Calculated properties

Q: What does rev-vdW-DF2 give for Al(CH₃)₂ adsorbed on the Al/Ir termination of IrAl(110)?
A: The minimum bond length from adsorbed-species aluminum to surface iridium is 2.39 Å, the minimum Al-Al bond length between adsorbate and surface is 2.94 Å, the minimum bond length from adsorbed-species carbon to surface iridium is 2.23 Å, the d_max(Al-C) within the adsorbate is 2.49 Å and the C-H bond length of the adsorbed species is 1.10 Å.

Task: estimate the rev-vdW-DF2 result for AlEt3 adsorbed on bare Ir(111) (coverage 0.98 per nm², intact) (remark: partly dissociated, with a bond stretched by over 18%).
Answer: min. d(Al–Ir), adsorbate Al to surface Ir 2.44 Å